Calculated properties

formula; space group; method; result
monoclinic CeCs₂Cl₄F₂; C2/m; r2SCAN+rVV10; volume 28.9 Å³ per atom
tetragonal Al₃AuPd₄La₂; P4̄m2; DFT-r2SCAN; "reflectance (450 nm) 50 %; reflectance (550 nm) 55 %; reflectance (633 nm) 60 %; reflectance (650 nm) 61 %"